Simulation summary

formula	space group	case	theory	remark	result
Si vacancy with added H near the interface of amorphous SiO2 on amorphous InGaZnO4	-	1.8 Å into the amorphous SiO2 from interface 1	HISS	one site in one model; the passivant doesn't stay bonded at the defect; includes a wider rearrangement of the stack; its depth differs with its charge; the same calculation in HSE06 missed its lab check	ε(+3/+1) − E_VBM, a-InGaZnO4 0.73 eV
a-InZnO (In:Zn = 1:3)	-	Zn atom (bonded to 4 O; 2.97 Å from the defect) at interstitial H (charge -1; as a hydroxyl; nearest metals Zn at 2.4 Å, Zn at 2.4 Å, Zn at 2.7 Å, Zn at 2.8 Å and Zn at 2.9 Å)	r2SCAN	not checked against measurements; a learned potential made the glass; it may ionize in a larger cell; metals trap two of the electrons, and in HSE06 such forms are almost never as stable as charge +1; includes a lasting rearrangement of the glass; without the cell's charged background, about 0.2 eV higher per unit of positive charge; with the core hole its sign may differ	initial-state Zn 1s binding energy relative to the average for zinc in the defect-free film -0.10 eV; Zn 1s binding energy shift in the initial-state approximation, relative to the same atom without the defect 0.05 eV
a shorted capacitor of polar (Pca21) Hf0.5Zr0.5O2 (001) between Ti-ended TiN(111) electrodes	-	8 cation planes thick, ordered alloy, rock-salt TiN strained to fit the film, abrupt single-domain model, polarization counted from cubic fluorite, with W in place of all the outermost cations and 1 O added for each outermost cation at its top interface, polarized away from the top interface	LDA on r2SCAN+rVV10 geometries	not checked against measurements; the film became distorted at an interface	internal electric field along the film normal (positive along the polarization) -9.4 MV/cm
bare rhodium (111) substrate	-	band of the in-plane vibration of H bonded to three Rh (the higher in wavenumber of 2 such; 2 modes per cell) at the reacting site after the step H2 → H* + H* (H2 dissociates at a bond to H), 1.0 nm² cell	r2SCAN+rVV10	not checked against measurements; the product may have lower forms	surface-normal component of the infrared intensity per cell 0.1 km/mol
amorphous SiO2 surface bearing 1.4 free OH groups per square nanometer	-	etch step (*O)3Si(OH) + HF(g) + NH3(g) → (*O)3SiF + H2O(g) + NH3(g) (HF replacing OH, with NH3 as the proton's relay), at the Si that starts bonded to O at 1.62, O at 1.63, O at 1.65 and O at 1.66 Å, whose 1.62 Å bond breaks, 1.45 nm² cell	HSE06-D3(BJ)//r2SCAN+rVV10	one patch of a glass that a learned potential made; one site of one small amorphous model; the surface is metastable, as it has a lower form	calculated pre-reaction bandgap of the thin slab with surface states 6.89 eV; highest occupied level of the slab relative to the vacuum level before reaction -8.95 eV; vacuum-referenced lowest unoccupied eigenvalue of the slab prior to the step -2.05 eV; calculated Eg (thin slab with surface states, after the step, any gaseous product desorbed) 6.88 eV; E_HOMO − E_vac of the slab (after the step, any gaseous product desorbed) -9.01 eV; lowest unoccupied eigenvalue of the reacted slab, referenced to the vacuum level, with no gas-phase products present -2.13 eV
a free-standing (011) film of 6 cation layers cut from polar orthorhombic (Pca21) ZrO2	-	polar axis c, bare	r2SCAN+rVV10	not checked against measurements; it may have no barrier to the lower form; only metastable	mean M–(μ_2-O) bond distance on the face with negative bound charge 2.01 Å; mean Bader charge on O atoms coordinated to 2 cations on the negatively poled surface -1.25 e; mean M–(μ_3-O) bond distance on the face with negative bound charge 2.12 Å; mean Bader charge on O atoms coordinated to 3 cations on the negatively poled surface -1.32 e
silicon dangling bond back-bonded to three nitrogen atoms near the interface of Si3N4 with the (1-100) surface of GaN	-	5.0 Å into the amorphous Si3N4 from interface 2	HSE06	one site in one model; shallow levels aren't counted	stable charge state q for EF anywhere in the GaN band gap 1 e
gas-phase ligand exchange Co(tmeda)Cl2 + Al(CH3)3 → Co(tmeda)(CH3)Cl + Al(CH3)2Cl	-	tmeda: tetramethylethylenediamine	collision-limit rate theory on PBE0-D3(BJ)//ωB97X-D3(BJ)	not checked against measurements; no saddle was found, and the real rate may be far lower	upper bound on log10(k∞/cm³ molecule⁻¹ s⁻¹) at 100 °C -13.1; upper bound on log10(k∞/cm³ molecule⁻¹ s⁻¹) at 200 °C -12.1; upper bound on log10(k∞/cm³ molecule⁻¹ s⁻¹) at 300 °C -11.4; upper bound on log10(k∞/cm³ molecule⁻¹ s⁻¹) at 400 °C -11.0
interstitial H near the interface of amorphous La2O3 on amorphous SiO2	-	1.8 Å into the amorphous La2O3 from interface 2, bonded to 1 O at charge +1, bonded to 3 La at charge -1	HISS	one site in one model; a metastable level in HSE06; includes a wider rearrangement of the stack; the H stays a proton, with its electrons on the stack's own atoms; not converged with the cell's size; the same calculation in HSE06 missed its lab check	ε(+1/0) − E_VBM, a-La2O3 4.58 eV
H/4H-SiC(0001) at a coverage of one H on every surface Si site	-	etch step (*C)3Si• + ClF3(g) → (*C)3SiF + ClF2(g) (the dangling bond taking F from ClF3), 0.98 nm² cell	HSE06-D3(BJ)//r2SCAN+rVV10	a structure isn't fully relaxed; on the hexagonally stacked one of this polytype's two terraces	calculated Eg (thin slab with surface states, after the step, any gaseous product desorbed) 3.42 eV; E_HOMO − E_vac of the slab (after the step, any gaseous product desorbed) -6.71 eV; lowest unoccupied eigenvalue of the reacted slab, referenced to the vacuum level, with no gas-phase products present -3.29 eV
monoclinic (P21/c) Hf0.5Zr0.5O2 with La on 6.25% and Gd on 6.25% of cation sites and compensating vacancies on 3.12% of O sites	-	stress-free, one quasi-random Hf14Zr14La2Gd2O62 cell	r2SCAN+rVV10	-	average Bader charge per La atom 2.14 e; average Bader charge per Hf atom 2.71 e; average Bader charge per Zr atom 2.67 e; average Bader charge per Gd atom 2.20 e; average Bader charge per O atom -1.36 e
Ge(111), with one H on each top Ge atom, after adsorbing 0.8 HF per nm²	-	removal of one surface atom as GeF(g), 1.25 nm² cell	rev-vdW-DF2//r2SCAN+rVV10	not checked against measurements; a rebuilt layer, which a real surface needn't reach; an upper bound	removal energy at the easiest site found, with any ligands taken from the surface 4.14 eV
clean monoclinic HfO2(001) surface	-	surface Hf atom (bonded to 4 O and 2 H, and to Si of the adsorbate; 0.8 Å below the adsorbate-free surface's top heavy atom) beside intact adsorbed SiH4, coverage 0.95 per nm²	r2SCAN on r2SCAN+rVV10 geometries	the surface is metastable, as it has a lower form; at best metastable, as a reacted form is lower; a bond of the surface opens	ground-state QTAIM charge of Hf 2.45 e; net Bader charge of the core-ionized hafnium atom, core-hole charge included 2.54 e
transition state of the gas-phase ligand exchange Ir(hfac)(CO)2 + Al(CH3)3 → Ir(CH3)(CO)2 + Al(hfac)(CH3)2	-	singlet path; hfac: hexafluoroacetylacetonate	ωB97X-D3(BJ)	-	imag. freq. (abs. value) 116 cm-1; q_Hirshfeld (first reactant fragment) 0.20 e
AlSb	-	point defect K_Al	DD-RSH-CAM	spin-orbit coupling matters here, and is left out	charge-state transition level (-/2-) referenced to the VBM 1.00 eV; charge-state transition level (-/2-) under the CBM 0.79 eV
a-GaZnO (Ga:Zn = 1:2)	-	O atom (bonded to 1 Ga and 3 Zn; 3.35 Å from the defect) at an O vacancy (charge 0; the missing O was bonded to 1 Ga and 3 Zn; nearest metals Zn at 1.6 Å, Zn at 1.7 Å, Ga at 1.8 Å, Zn at 2.3 Å and Zn at 3.5 Å)	r2SCAN	not checked against measurements; a learned potential made the glass; with the core hole its sign may differ	initial-state O 1s binding energy relative to the average for oxygen in the defect-free film -0.08 eV; O 1s binding energy shift in the initial-state approximation, relative to the same atom without the defect -0.27 eV
gaseous Mn2(CO)10	-	name: dimanganese decacarbonyl	ωB97M-V//ωB97X-D3(BJ)	-	cation energy change on optimisation from the neutral molecule's geometry -0.41 eV
beta-Si3N4	-	(Hf_Si–Mg_Si) defect complex, net spin 1 μB at charge -1 and 0 μB at charge -2	DD-r2SCAN	-	mass-weighted lattice relaxation ΔQ between the -1 and -2 charge states 1.46 amu^½ Å; maximum displacement of any atom between the q = -1 and q = -2 geometries 0.12 Å
amorphous form of Ga2O3	-	Ga atom (bonded to 5 O at 1.85 to 2.00 Å), defect-free, quenched sample 5	r2SCAN with semicore states	such values missed their lab check; a learned potential made the glass	⁷¹Ga quadrupolar coupling constant C_Q -28.5 MHz
the aqueous cleavage of the Ge-Ge bond of GeH2(GeH3)-GeH3 (a cluster model of germanium) by OH⁻	-	6 further explicit waters, etchant at 1 mol/L, direct path with no adduct	LC-ωPBE-D3(BJ)/SMD//B3LYP-D4	this method missed its lab check; ωB97M-V's barriers for Ge and SiGe are far above those from measured etch rates	activation free energy at 25 °C (largest rise from the reactants or any earlier minimum) 117.0 kJ mol⁻¹; log10 of the Eyring rate constant per bond (s⁻¹) at 25 °C and 1 M etchant -7.7
reaction Ir(MeCp)* + H* → Ir* + MeCpH* on Ir(100)	-	MeCpH: 1-methylcyclopentadiene	harmonic transition-state theory on r2SCAN+rVV10//rev-vdW-DF2	the same calculation in rev-vdW-DF2 missed its lab check on barriers; only an estimate, as no saddle converged	200 °C forward rate constant per site at unit coverages, log10(k/s⁻¹) -10.1; 300 °C forward rate constant per site at unit coverages, log10(k/s⁻¹) -6.2; 400 °C forward rate constant per site at unit coverages, log10(k/s⁻¹) -3.5; lg(k_rev/s⁻¹) at 300 °C, site-normalised, unit coverages 3.0
wurtzite Al0.75Sc0.25N:Si with 6.25% cation-site substitution and 2.08% of cation sites vacant for charge compensation	-	(0001) film at -3% biaxial strain, one quasi-random Al32Sc12Si3N48 cell, lowest unconstrained path found for polarization reversal in 48 formula units	PBEsol	not checked against measurements	polarization reversal barrier 67.3 meV per formula unit
GaN	-	(Sn_Ga–F_i) defect complex, charge +1, spin 1/2, about C1 symmetry, nucleus: Ga with 4 N at 1.89 to 1.95 Å, 1.89 Å from the atom with the most spin	HSE06	the isotropic part lacks core polarization	isotropic hyperfine parameter a(⁶⁹Ga) -107 MHz; ⁶⁹Ga anisotropic hyperfine parameter b (A∥ = a + 2b) 2.26 MHz
ZrSi2	#63	vanadium-on-Zr substitution, rich limits set by the pure elements or spontaneous vacancies, ignoring other compounds	PBEsol on r2SCAN geometries	not checked against measurements	defect formation energy of dissolved V, Zr-rich chemical potentials, bulk V reference 1.87 eV; defect formation energy of dissolved V, Si-rich chemical potentials, bulk V reference -0.40 eV
bare rutile SnO2(110)	-	etch step CCl4(g) → CCl3 (near the surface, with no covalent bond to it) + Cl (on 1 Sn), where the CCl3 is held as a cation (CCl4 breaking its C-Cl bond), 1.29 nm² cell	rev-vdW-DF2//r2SCAN+rVV10	not checked against measurements; sensitive to the slab's thickness	activation energy Ea with respect to the adsorbed reactant state 0.38 eV; relative TS energy (separated reactants = 0) -0.40 eV; overall forward barrier (maximum energy rise between any two states in reaction order) 0.40 eV
a shorted capacitor of polar (Pca21) Hf0.5Zr0.5O2 (001) between W(110) electrodes	-	8 cation planes thick, ordered alloy, bcc W strained to fit the film, abrupt single-domain model, polarization counted from cubic fluorite, with Mg in place of all the outermost cations and 1 O removed for each outermost cation at its top interface, at the bottom electrode	r2SCAN+rVV10	this method missed its lab check; includes any change in the interface's bonding	electron barrier with polarization pointing away from the electrode minus that with it pointing toward the electrode -0.33 eV; effective electrode screening length (λ_eff) -0.027 Å
Si0.5Ge0.5(100)-(2×1) with one H per dimer atom plus 13.1 additional O per nm²	-	recoil ejection of SiO from the surface, kick along the outward normal to the group SiO as a whole with ligands that it shared with its neighbours, which has 3 Si-O and 1 O-Si bonds to the surface and whose Si lies 4.83 Å below the highest atom, 1.22 nm² cell at 0 K, one trajectory after a recoil of 22.4 eV	r2SCAN molecular dynamics	-	spin magnetic moment within the atom-centered spheres of the SiO at 64.47 fs into the trajectory 0.00 μ_B; spin magnetic moment within the atom-centered spheres of the SiO at 81.25 fs into the trajectory 0.23 μ_B; spin magnetic moment within the atom-centered spheres of the SiO at 103.75 fs into the trajectory 0.00 μ_B; spin magnetic moment within the atom-centered spheres of the SiO at 129.25 fs into the trajectory 0.00 μ_B; spin magnetic moment within the atom-centered spheres of the SiO at 159.11 fs into the trajectory 0.00 μ_B; spin magnetic moment within the atom-centered spheres of the SiO at 191.71 fs into the trajectory 0.00 μ_B
reaction NiCp(NO)* → Ni(Cp)* + NO* on Si-terminated NiSi2(111) precovered with 2.6 N(CH3)2 per nm²	-	1.15 nm² cell	RPBE//rev-vdW-DF2	the reactant is unbound in this method, so this means little	activation energy (Ea) relative to the adsorbed reactant state 0.42 eV
amorphous In-Ga-Zn-O (In:Ga:Zn = 2:1:3)	-	Zn atom (bonded to 4 O; 2.98 Å from the defect) at interstitial H (charge -1; as a hydroxyl; nearest metals Zn at 2.5 Å, Ga at 2.7 Å, Zn at 2.7 Å, In at 2.9 Å and In at 2.9 Å)	r2SCAN	such values missed their lab check; a learned potential made the glass; it may ionize in a larger cell; metals trap two of the electrons, and in HSE06 such forms are almost never as stable as charge +1; includes a lasting rearrangement of the glass	C_Q(⁶⁷Zn) 33.0 MHz; electric-field-gradient (EFG) asymmetry η 0.84
BN	F-43m	Be on B's site next to a vacancy of N, charge +1, spin 1/2, about C3v symmetry, nucleus: B with 4 N at 1.55 to 1.57 Å, 2.57 Å from the atom with the most spin, mean of 3 alike, the higher in isotropic coupling's size of 2 such	HSE06	in a test radical the isotropic part was over 25% off the all-electron value	principal ¹¹B hyperfine coupling constant of smallest magnitude 2.55 MHz; intermediate-magnitude principal value of the ¹¹B hyperfine tensor 2.56 MHz; ¹¹B principal hyperfine component Azz (largest in magnitude) 4.75 MHz; core-polarization contribution to the ¹¹B isotropic hyperfine coupling constant -0.18 MHz
Ca at the Σ3 (111)[1-10] symmetric tilt grain boundary in bcc Mo	-	substituting on the most compressed Mo site, one solute atom per 0.69 nm²	r2SCAN	this method missed its lab check	impurity segregation energy with respect to the substitutional position in bulk Mo (negative = attractive) 0.36 eV
α-Al2O3	-	(C_O–Cl_O) defect complex, charge 0, spin 1/2, about C1 symmetry, nucleus: Al with 5 O at 1.86 to 2.08 Å and 1 C at 1.90 Å, 1.9 Å from the atom with the most spin	r2SCAN on HSE06 geometries	the isotropic part lacks core polarization	²⁷Al isotropic hyperfine coupling constant -21.1 MHz; ²⁷Al anisotropic hyperfine constant b (A∥ = a + 2b) 3.60 MHz